{"compound": "Ru(CH2CHCHCH2)(CO)2 adsorbed on Ru(0001)", "method": "rev-vdW-DF2", "remark": "this method missed its lab check", "formation energy (against Ru(s), CH4(g), H2O(g) and H2(g)) [eV]": 5.44}
{"compound": "MoO2(CH3)Br on Mo(111)", "method": "RPBE//rev-vdW-DF2", "remark": "the same calculation in rev-vdW-DF2 missed its lab check", "formation energy (against Mo(s), HBr(g), CH4(g), H2O(g) and H2(g)) [eV]": -3.23}
{"compound": "Ir(cyclo[CCH2CH2CHCHCH2CH2CH])(MeCp) adsorbed on Ir(211)", "method": "rev-vdW-DF2", "remark": "this method missed its lab check; some starts fell apart, so it may be short-lived", "formation energy (against Ir(s), CH4(g) and H2(g)) [eV]": 9.74}
{"compound": "Mo(HCl)(NH)Cl3 bound to the (001) face of β-Mo2N terminated by both molybdenum and nitrogen", "method": "rev-vdW-DF2", "remark": "this method missed its lab check", "formation energy (against Mo(s), HCl(g), NH3(g) and H2(g)) [eV]": -5.88}
{"compound": "AlH(CH3)* on Al-terminated Al3Ta(110)", "method": "RPBE//rev-vdW-DF2", "remark": "the same calculation in rev-vdW-DF2 missed its lab check", "formation energy (against Al(s) and CH4(g)) [eV]": 0.38}
{"compound": "O vacancy near the interface of SiO2 on Si3N4", "system": "0.2 Å into the amorphous Si3N4 from interface 1, site bonded to 2 Si, E_F at the VBM of amorphous Si3N4, vs. O2 molecules", "method": "DFT-r2SCAN", "remark": "one site in one model; the defect moves or rebonds away from this site; not checked against measurements", "formation energy (charge +1) [eV]": 6.64}
{"compound": "NbCp(CO)3 adsorbed on Si-terminated NbSi2(10-12)", "method": "optB88-vdW//rev-vdW-DF2", "remark": "the same calculation in rev-vdW-DF2 missed its lab check; the surface itself rearranges", "formation energy (against Nb(s), CH4(g), H2O(g) and H2(g)) [eV]": 8.26}
{"compound": "amorphous InGaZnO4 containing an O_i defect", "system": "at a site where it rests at charge 0 as a peroxide ion, with O bonded to In at 2.22 Å, and O bonded to Ga at 1.92 Å, Ga at 2.08 Å, In at 2.39 Å, Fermi level at the conduction band minimum, against ½O2", "method": "DD-PBE0", "remark": "a learned potential made the glass; not checked against measurements, and a related check on crystals missed; one site in one model", "formation energy (charge 0) [eV]": 1.34}
{"compound": "O-site Cl dopant in amorphous InGaZnO (In/Ga/Zn = 5/1/6)", "system": "for E_F at the conduction band minimum and ½Cl2 and ½O2 reservoirs, at the oxygen site formerly bound to zinc at 1.90 and 1.93 Å and indium at 2.09 Å", "method": "DD-PBE0", "remark": "a learned potential made the glass; not checked against measurements; one site in one model; includes a lasting rearrangement of the glass", "formation energy (charge +1) [eV]": 1.30}
{"compound": "RhO(CH2CHCH2) on Rh(111)", "method": "rev-vdW-DF2", "remark": "this method missed its lab check", "formation energy (against Rh(s), CH4(g), H2O(g) and H2(g)) [eV]": 3.34}
{"compound": "Al(CH2CHCH2)I/IrAl(110) with mixed Al/Ir termination", "method": "optB88-vdW//rev-vdW-DF2", "remark": "the same calculation in rev-vdW-DF2 missed its lab check", "formation energy (against Al(s), CH4(g), HI(g) and H2(g)) [eV]": -0.62}
{"compound": "CH3O* on Si-terminated CoSi2(111)", "method": "rev-vdW-DF2", "remark": "this method missed its lab check", "formation energy (against CH4(g), H2O(g) and H2(g)) [eV]": 0.31}